With PBE+D3(BJ), we obtain for MgZnCl4 [C2/m] a me* of 0.47 m_e.
Calculations on a sheet of BN [Fmm2] (3 layers) with rev-vdW-DF2 yield a me* of 0.43 m_e.
Calculations on a free-standing 2D crystal of PbSb2Te4 with DFT-PBEsol yield a me* of 0.09 m_e.
With r2SCAN+D4, we obtain for ordered Mg0.5Cd0.5I2 [C2/m, no. 12] a me* of 0.52 m_e.